Calculated properties

According to r2SCAN, an O atom (bonded to 1 Ga and 2 Zn; 3.34 Å from the defect) at an O vacancy holding two H (charge +2; as one H on metal and a hydroxyl; the missing O was bonded to 2 Ga and 2 Zn; nearest metals Ga at 1.8 Å, Ga at 1.9 Å, Zn at 2.6 Å, Zn at 3.4 Å and Zn at 3.6 Å) in amorphous InGaZnO4 of low density (5.24 g/cm³) (remark: not checked against measurements; a learned potential made the glass; includes a lasting rearrangement of the glass; without the cell's charged background, about 0.2 eV higher per unit of positive charge; with the core hole its sign may differ) has an initial-state O 1s core-level binding energy shift relative to the O average in the defect-free film of -0.47 eV and an O 1s BE shift (initial state only, same atom, defective minus pristine) of 0.04 eV.